formula, space group, theory, heat of formation [eV/atom]
TiPd3Si8, Pm-3m, AM05, -0.21